Simulation summary

## O vacancy near the interface in HfO2/SiO2/Si(001), interface 3 (2nd SiO2/HfO2) + 2.8 Å into a-HfO2, site with 4 bonded Hf
DFT-HSE06 results
remark: one site in one model; shallow levels aren't counted; the defect moves or rebonds away from this site; a lower structure may be missing
equilibrium trap charge state with E_F at E_v of Si: 2 e
stable charge state with the Fermi level at the conduction band minimum of Si: 0.00 e

## H interstitial near the Si(001) interface with SiO2, 0.5 Å on the Si side of interface 1, coordinated by 1 O at charge +1 and by 1 Si at charge -1
DFT-r2SCAN results
remark: one site in one model; shallow levels aren't counted; its depth differs with its charge
equilibrium trap charge state with E_F at E_v of Si: 1 e
stable charge state with the Fermi level at the conduction band minimum of Si: -1 e

## oxygen vacancy with added hydrogen near the interface between Si4O5N2 and (001) silicon, at a depth of 4.7 Å in amorphous Si4O5N2 from interface 1
DFT-HSE06 results
remark: one site in one model; shallow levels aren't counted
equilibrium trap charge state with E_F at E_v of Si: 1 e
stable charge state with the Fermi level at the conduction band minimum of Si: 0.00 e